Computed values

1. C14 ZrFe2: r²SCAN DOS at E_F 0.57 per eV per atom
2. SrAgAs (space group P63/mmc): r²SCAN principal EFG component V_zz at the As site -8.86 ×10²¹ V/m², (V_xx − V_yy)/V_zz at the As site 0.00, magnitude of the As quadrupole coupling constant 66.6 MHz, highest ν_NQR(As) 33.3 MHz
3. 2H-TaS2: HSE06 hole effective mass along the heaviest direction 5.8 m_0, valence-band density-of-states effective mass 3.1 m_0, hole effective density of states (Nv) at 300 K 1.3e+20 cm⁻³
4. Nb2Pd3Se8 (space group Pbam): HSE06 calculated smallest direct gap 1.08 eV, calculated E_gap with SO coupling 1.01 eV
5. Ba3Cu2O4F2 (space group I4/mmm): r²SCAN energy separation to the next valence band of the same spin 0.00 eV
6. Hf3CP (space group Cmcm): r²SCAN atomic volume 15.9 Å^3/atom
7. La2AgZn3Sn4 (space group P-4m2): r²SCAN spectral reflectance R(λ) at 450 nm 59 %, spectral reflectance R(λ) at 550 nm 59 %, spectral reflectance R(λ) at 633 nm 58 %, spectral reflectance R(λ) at 650 nm 59 %
8. MgFeGe (space group P4/nmm): r²SCAN unscreened Drude plasma frequency ħω_p 4.71 eV, lowest principal unscreened plasma frequency 3.88 eV, lowest plasmon energy 16.51 eV, plasmonic quality factor −ε_1/ε_2 at 633 nm 0.06, total solar absorptance of an opaque surface 47 %, daylight transmission at 10 nm thickness 37 %
9. V15Al (space group Pm-3m): r²SCAN shortest V–V distance 2.53 Å, nearest-neighbour V–Al distance 2.67 Å
10. La5Ge2C2 (space group Pbam): r²SCAN Im ε_inter at ħω = 3 eV 11, Im ε_inter at ħω = 5 eV 7.6
11. La2IrAuC (space group P4/mmm): r²SCAN single-crystal elastic constant C11 170 GPa, single-crystal elastic constant C12 53.4 GPa, single-crystal elastic constant C13 49.9 GPa, single-crystal elastic constant C33 383 GPa, single-crystal elastic constant C44 21.3 GPa, single-crystal elastic constant C66 31.6 GPa
12. RbKGeSe3 (space group P-1): HSE06 calculated smallest direct gap 2.63 eV, calculated E_gap with SO coupling 2.52 eV
13. Li3PuO4 (space group I4/mmm): r2SCAN+U nearest-neighbour Pu–O distance 1.96 Å, nearest-neighbour Li–O distance 2.07 Å
14. CaCo2F6 (space group P-31m): r2SCAN+U cobalt 3d occupation number per atom 7.1, barycentre of the filled part of the Co 3d band referenced to the valence band edge E_v -2.17 eV, fluorine 2p occupation number per atom 5.8, barycentre of the filled part of the F 2p band referenced to the valence band edge E_v -3.98 eV
15. CsFePuS3 (space group P21/m): r2SCAN+rVV10 total DOS at the Fermi energy calculated with SOC 0.16 per eV per atom
16. C7H5FO2 (space group P21/c): r2SCAN+rVV10 electron effective mass along [010] 1.5 m_0, electron effective mass along [100] 8.1 m_0